CaNi6As4 (P-6m2) / r²SCAN / real permittivity ε′ at 633 nm 0.18 / imaginary part of the relative permittivity at 633 nm 14
Mg4Ga2Sn3 (P-1) / r²SCAN / real permittivity ε′ at 633 nm -16 / imaginary part of the relative permittivity at 633 nm 15